Simulation summary

| compound | symmetry | case | functional | result |
|---|---|---|---|---|
| Bi2 In1 | P6/mmm, #191 | uniaxial strain ε = +1.6% along [1-100] | r²SCAN | a-axis lattice constant 5.751 Å; c-axis lattice parameter 3.355 Å; ρ 9.420 g/cc; average nearest-neighbor distance 3.307 Å; shortest Bi–X distance (X in the first shell) 3.284 Å; largest Bi–ligand distance in the first coordination shell 3.784 Å |
| La1 Pb1 Zr2 | Cmcm, #63 | - | MACE-MPA-0 (machine-learned potential) | heat of formation -0.33 eV atom⁻¹ |